First-principles data

Calculations on GaAl<sub>4</sub>As<sub>4</sub>Sb in I-4m2, No. 119 with PET-OMat-S (machine-learned potential) yield a lowest optical phonon frequency at Γ (imaginary shown as negative) of 57.36 1/cm, an orientation-averaged phonon thermal conductivity at 300 K of 26.00 W/mK, a lattice thermal conductivity perpendicular to the c axis at 300 K of 30.55 W/mK and a κ<sub>l</sub>,avg (300 K, no isotope scattering) of 26.30 W/mK.
With DFT (r2SCAN), we obtain for Si2CN4 in Aea2 (+1% biaxial strain in the (001) plane) a lowest optical phonon frequency at Γ (imaginary shown as negative) of 117.9 1/cm, a mean electronic dielectric constant ε<sub>∞</sub> of 3.351 and an isotropically averaged refractive index n(λ → ∞) of 1.831.